First-principles data

| Compound | Symmetry | Functional | Formation energy per atom [eV per atom] |
|---|---|---|---|
| BaWP3 (barium tungsten phosphide) | C2/m | r2SCAN | -0.5 |